DFT results

saddle point for the gas-phase TaCl5 + SiH2I2 → TaCl4I + SiH2ClI ligand-exchange reaction, along the singlet reaction coordinate by ωB97X-D3(BJ) → imag. freq. (abs. value) 118 cm-1, net charge of the first reactant fragment from Hirshfeld population analysis -0.03 e